Calculated properties

Crystal & Symmetry & Case & Theory & Remark & Result \\
\hline
ZnS in the cubic F-43m structure with 1.56% of the Zn atoms replaced by Al (4.0×10²⁰ cm⁻³) & - & periodic array of neutral dopants, at the undoped r2SCAN lattice, no spin-orbit coupling & TASK on r²SCAN geometries & not checked against measurements & band velocity relative to the undoped band's (corrected for the array's band folding, at the Fermi surface) 1; spectral weight kept by the unfolded band (at the Fermi surface) 98 %; share of the band on Al (at the Fermi surface) 0.9 %; share of the band on the replaced atom before doping (at the Fermi surface) 0.7 % \\
gaseous Te(iPr)F & - & name: fluoro(isopropyl)tellurium & G0W0@ωB97X-D3(BJ)//ωB97X-D3(BJ) & not checked against measurements & binding energy of occupied level 14 (counted from the highest, with levels of like energy grouped) 25.6 eV; binding energy of occupied level 15 (counted from the highest, with levels of like energy grouped) 35.4 eV \\
reaction AlH3(N(CH3)3)* → AlH2(N(CH3)3)* + H* on Al/Sc-terminated Al3Sc(111) precovered with 5.2 I per nm² & - & 1.16 nm² cell & optB88-vdW//rev-vdW-DF2 & the same calculation in rev-vdW-DF2 missed its lab check on clean surfaces' barriers; the layer rearranges into a higher form than its reference, and a lower one may exist & activation barrier from the adsorbed reactant 0.16 eV \\
atomic F adsorbed on Al/Rh-terminated RhAl(110) precovered with 5.9 Al(CH3) per nm² & - & 1.01 nm² cell & rev-vdW-DF2 & this method missed its lab check on clean surfaces; the surface itself rearranges & adsorption energy (negative if bound) -5.17 eV; change in adsorption energy from the clean surface (positive if weaker) -0.45 eV \\
HBr-adsorbed a-InGaZnO$_{4}$ (12.0 HBr/nm², initially bare surface) & - & 1.16 nm² cell & r²SCAN+rVV10 & a rebuilt layer, which a real surface needn't reach; from a provisional projection; one patch of a glass that a learned potential made & mean Br-Zn ICOHP (added Br bonded to 1 Zn) -2.14 eV; mean Br-Zn bond order ICOBI (added Br bonded to 1 Zn) 0.36 \\
first transition state in the aqueous cleavage of the B-O bond of BF2-OSi(OH)3 (a cluster model of borosilicate glass) by H3PO4 with H3O⁺ & - & 3 further explicit waters, etchant at 1 mol/L, its parts already together, associative path; at this point: B-O forms and H transfer & ωB97M-V/SMD//B3LYP-D4 & - & B-O Wiberg bond order (bond to the leaving group) 0.93; intrinsic atomic orbital charge on the central B 1.08 e; intrinsic atomic orbital charge on the leaving O -0.88 e; B-O Wiberg bond order (forming bond) 0.28 \\
La$_{2}$Hf$_{2}$O$_{7}$ glass & - & reaction Hf-O + NH3 → Hf-NH2 + H-O of one molecule with one Hf-O bond, at one 2.02 Å bond picked as typical, with the attacked Hf bonded to 6 O, and the leaving O to 2 Hf and 1 La at angles of 104° and 138° to the bond & r²SCAN+rVV10 & a learned potential made the glass; other bonds change too & zero-point correction to the energy of the molecule beside the bond before it reacts (relative to the free gas and the empty glass) 0.16 eV \\
wz-CdSe (P6_3mc) with In substituting on 6.25% of the Cd sites, 1.1×10²¹ cm⁻³ & - & periodic array of neutral dopants, at the undoped r2SCAN+rVV10 lattice, no spin-orbit coupling & HSE06 on r²SCAN geometries & not checked against measurements & Fermi level above the conduction band edge (undoped host with as many electrons in rigid bands) 1.535 eV; density of states at the Fermi level (undoped host with as many electrons in rigid bands) 2e+21 per eV per cm³ \\
wet-chemical oxidation of the Ge-Si bond in SiGe (Ge(SiH$_{3}$)$_{3}$-SiH$_{3}$ cluster) by F⁻-containing aqueous H$_{2}$O$_{2}$ & - & 3 further explicit waters, etchant at 1 mol/L, its parts already together, multistep oxidation & ωB97M-V/SMD//B3LYP-D4 & this method missed its lab check & electronic energy of the reactant complex relative to the separated reactants -22.0 kJ/mol; electronic energy of the first transition state relative to the separated reactants (Si-F forms) 2.8 kJ/mol; electronic energy of the intermediate relative to the separated reactants (with the bond whole) -25.0 kJ/mol; electronic energy of the second transition state relative to the separated reactants (Ge-O forms, Si-O forms, Ge-Si breaks and O-O breaks) 45.3 kJ/mol; electronic energy of the product complex relative to the separated reactants -425.9 kJ/mol \\
hexagonal boron nitride & - & Vac$_{\mathrm{B}}$–N$_{\mathrm{B}}$ pair, at the measured lattice, charge +1, spin 1, about C2v symmetry, nucleus: B with 3 N at 1.47 to 1.48 Å, 2.46 Å from the atom with the most spin & DFT-HSE06 & - & quadrupole coupling eQVzz/h of ¹¹B 3.22 MHz; field-gradient asymmetry η 0.17; net spin on the atom (in its Voronoi cell) 0.060 electrons; net s spin on the atom (in its PAW sphere) 0.001 electrons; net p spin on the atom (in its PAW sphere) 0.030 electrons \\
elementary step Rh(acac)3* → Rh(CH$_{3}$C(O)CHC(CH$_{2}$)O)(acac)2* + H* on Rh(211) with 5.6 NH nm⁻² preadsorbed & - & 1.78 nm² cell, acac: acetylacetonate & harmonic transition-state theory on RPBE//rev-vdW-DF2 & any barrier to entering the layer is left out; may be too fast, as any rise to the separated fragments isn't counted & log10 of the reaction probability per collision from the gas (300 °C, if the layer doesn't block it) -21.5 \\
O-deficient orthorhombic Pca2_1 Hf$_{0.5}$Zr$_{0.5}$O$_{2}$ with uncompensated vacancies on 1.56% of the O sites & - & (111) film at -2% biaxial strain, one quasi-random Hf16Zr16O63 cell, uniform polarization reversal with oxygen crossing the cation planes, through Pbcm & r²SCAN+rVV10 & this method missed its lab check; real films switch at far lower fields & intrinsic coercive field from the path's steepest slope (forward) 14.0 MV/cm; intrinsic coercive field from the path's steepest slope (backward) 13.8 MV/cm \\
H at an O vacancy site in amorphous In Sn oxide with In and Sn in the atomic ratio 9:1 & - & mean over sites & HISS & a learned potential made the glass; not checked against measurements; some of its traps are shallow in r2SCAN, and may ionise in a larger cell; leaves out sites that trap nothing; at some sites another trap is over 1 eV lower & transition level below conduction band (+1/-1) -1.29 eV; transition level below conduction band (+1/-1, after any downhill hop at each charge) -1.30 eV \\
MgZn$_{7}$Se$_{8}$ & F$\bar{4}$3m & Fe$_{\mathrm{Zn}}$ defect, an ordered alloy, on the 24g site with 4 Se neighbours at a mean 2.46 Å, with the pure elements as reservoirs & rev-vdW-DF2 with HSE06 band edges & not checked against measurements & formation energy with Fermi level in mid gap 1.58 eV; most stable charge with Fermi level in mid gap 0.00 e \\
gallium arsenide & - & Os$_{\mathrm{Ga}}$ defect, in its lowest form at each charge & DFT-HSE06 & the spin is unsure & transition level above the valence band top at a hydrostatic volume change of -1.5% (0/-1) 1.220 eV; transition level above the valence band top at -2% biaxial strain in the (001) plane in the most favourable orientation (0/-1) 1.176 eV; transition level above the valence band top at -1% strain under uniaxial stress along [110] in the most favourable orientation (0/-1) 1.138 eV; transition level above the valence band top at +1% strain under uniaxial stress along [110] in the most favourable orientation (0/-1) 1.198 eV \\
C_Si near the interface of SiO$_{2}$ with the polar (0001) and (000-1) faces of 4H-SiC & - & 1.3 Å into the amorphous SiO2 from interface 2, the C face, (000-1), of 4H-SiC against SiO2, at a site bonded to 4 O & DFT-r2SCAN & one site in one model; one charge is only metastable; the same calculation in HSE06 missed its lab check & transition level above valence band of 4H-SiC (+2/+1) -0.56 eV; transition level above valence band of 4H-SiC (+2/0) -0.35 eV; transition level above valence band of 4H-SiC (+1/0) -0.15 eV \\
cobalt aluminide & Pm$\bar{3}$m & V_Co–P complex & r²SCAN+rVV10 on rescaled r²SCAN geometries & not checked against measurements; run without spin, though r2SCAN would give the crystal moments; the small cell strains the interstitial, raising its energy & log10 of the vacancies per host atom needed to trap half of the P (100 °C) -64.5; log10 of the vacancies per host atom needed to trap half of the P (400 °C) -35.6; log10 of the vacancies per host atom needed to trap half of the P (800 °C) -22.2 \\
HZO & Pc & Sc$_{\mathrm{Hf}}$–N$_{\mathrm{O}}$ pair, an ordered alloy, in its lowest form at each charge & DFT-HSE06 & the supercell may bias an open shell's anisotropy; not checked against measurements & lowest principal value of the elastic dipole (positive if it expands the crystal) (charge +1, Fermi level at the valence band top) 0.5 eV; middle principal value of the elastic dipole (positive if it expands the crystal) (charge +1, Fermi level at the valence band top) 6.5 eV; highest principal value of the elastic dipole (positive if it expands the crystal) (charge +1, Fermi level at the valence band top) 12.0 eV \\
splitting of CH$_{2}$CO* into CH$_{2}$* + CO* on the mixed aluminum/ruthenium-terminated RuAl(110) surface & - & - & RPBE//rev-vdW-DF2 & the saddle is mainly another motion than the bond's breaking & activation barrier from the adsorbed reactant 0.41 eV; energy of the transition state relative to the gas-phase reactant -0.76 eV \\
polar orthorhombic (Pca21) ZrO2 with Ho on 6.25% of the cation sites and compensating vacancies on 1.56% of the O sites & - & stress-free, one quasi-random Zr30Ho2O63 cell & DFT-HSE06 & - & mean static permittivity (at fixed strain) 25.1; static permittivity along the long axis a (at fixed strain) 20.9; static permittivity along b (at fixed strain) 26.3; static permittivity along the polar axis c (at fixed strain) 27.9 \\
monoclinic HfO2 & P21/c & Sr on Hf's site next to a vacancy of O, charge -2, on the O site with 3 Hf at 2.04 to 2.14 Å, atom: Hf with 6 O at 2.07 to 2.38 Å, 2.0 Å from the defect & DFT-r2SCAN & the vacancy's electrons may be shared out unevenly & Bader charge of Hf (ground state) 1.97 e; change in the Bader charge of Hf (from the perfect crystal) -0.68 e \\
Si2N2O & Cmc21 & C on N's site next to P on Si's site, charge +1, spin 1/2, about C1 symmetry, nucleus: N with 3 Si at 1.71 to 1.74 Å, 2.84 Å from the atom with the most spin & DFT-HSE06 & - & net p spin on the atom (in its PAW sphere) 0.021 electrons \\
aqueous conversion of [WF(OH)4(H2O)]⁻ (octahedral, triplet) to [WF(OH)4]⁻ (trigonal bipyramidal, triplet) & - & balanced by liquid water & PBE0-D3(BJ)/SMD//B3LYP-D4 with no outer waters & not checked against measurements & standard Gibbs energy change at 25 °C -7.3 kJ/mol \\
non-crystalline In-Zn oxide of metal composition In:Zn = 1:2 & - & O atom (bonded to 4 Zn; 2.78 Å from the defect) at interstitial H (charge -1; as H on metal; nearest metals Zn at 1.6 Å, In at 1.9 Å, Zn at 2.1 Å, Zn at 2.6 Å and Zn at 3.2 Å) & DFT-r2SCAN & not checked against measurements; a learned potential made the glass; usually not the lowest form at this charge; without the cell's charged background, about 0.2 eV higher per unit of positive charge; with the core hole its sign may differ & initial-state O 1s binding-energy shift (relative to its element's mean in the defect-free film) -0.33 eV; initial-state O 1s binding-energy shift (relative to the same atom without the defect) -0.13 eV \\